| Crystal | Symmetry | Method | Remark | Formation energy [eV/atom] | experimental value |
|---|---|---|---|---|---|
| rhombohedral Au2SnSb | R-3m | hybrid DFT (HSE06) | - | -0.01 | - |
| monoclinic Pt3Se4TeS | Cm | r²SCAN+rVV10 | - | -0.43 | - |
| RbCdP | P63/mmc | PBEsol+D3(BJ) | - | -0.32 | - |
| IrRh2Al4 | Cmmm | rev-vdW-DF2 | - | -0.88 | - |
| trigonal NbMoSSe3 | P3m1 | DFT-LDA | - | -0.87 | - |
| triclinic GaPSSe3 | P1 | DFT-LDA | - | -0.30 | - |
| cubic Ca6ZrSe2S6 | Fm-3m | DFT (PBEsol) | - | -2.04 | - |
| tetragonal Mg3PtAu2 | P4/mmm | MS-PBEl | - | -0.72 | - |
| tetragonal Zr2VSi2 | P4/mbm | AM05+SOC | doubtful: it includes the strain energy of another functional's geometry | -0.84 | - |
| orthorhombic Ag5Al3 | Cmmm | DFT (PBEsol) | - | -0.09 | - |
| Ru5Ag3 | Amm2 | MACE-MPA-0 (machine-learned potential) | - | 0.55 | - |
| rhombohedral LiLaTe2 | R-3m | DFT (r2SCAN) | - | -1.62 | - |
| tetragonal ordered In0.25Ga0.5Al0.25As | I-42m | r²SCAN+SOC | - | -0.48 | - |
| NbFe4Au | F-43m | DFT (PBEsol) | - | -0.14 | - |
| monoclinic Lu2Ge2O7 | C2/m | SCAN+rVV10 | - | -2.88 | - |
| monoclinic ordered Sn0.25Si0.25Ge0.5 | Pm | PET-OMAD-S (machine-learned potential) | - | 0.08 | - |
| orthorhombic HfNb3CN2 | Imm2 | r²SCAN+SOC | - | -1.11 | - |
| monoclinic InCl3 | C2/m | rVV10 | - | -1.29 | formation enthalpy = -537 kJ/mol (298 K) |
| orthorhombic Ta2Co3Al | Cmmm | DFT (r2SCAN) | - | -0.17 | - |
| tetragonal Zr3MoRh2 | P4/mmm | DFT (r2SCAN) | - | -0.60 | - |
| triclinic Ge4RuP4 | P1 | DFT (PBEsol) | - | -0.26 | - |
| trigonal MgCd5S3Se3 | P3m1 | PET-MAD-S 1.6+D3(BJ) (machine-learned potential) | - | -0.93 | - |
| cubic TiIrBi | F-43m | hybrid DFT (HSE06) | - | -0.67 | - |
| tetragonal ZrIrNiSi2 | I-4m2 | DFT (r2SCAN) | - | -0.90 | - |
| rhombohedral NiMoF6 | R-3 | DFT-LDA | doubtful: it relaxed to a cell whose proportions differ from the given one's by over 8% | -2.51 | - |
| trigonal Hf2TiS3Se3 | P3m1 | r²SCAN+rVV10 | - | -1.61 | - |
| tetragonal Ga2Al4P3Sb3 | P-4m2 | DFT (r2SCAN) | - | -0.38 | - |
| cubic RuPtZnAl | F-43m | DFT (r2SCAN) | - | -0.68 | - |
| monoclinic CdAl2Te2Se2 | C2 | DFT (PBEsol) | - | -0.58 | - |
| orthorhombic Sr2Au | Cmce | TPSS | doubtful: it includes the strain energy of another functional's geometry | -0.44 | - |
| tetragonal BaVNiP2 | I-4m2 | optB88-vdW | doubtful: it includes the strain energy of another functional's geometry | -0.94 | - |
| rhombohedral SrCdS2O8 | R-3 | DFT (PBEsol) | - | -1.87 | - |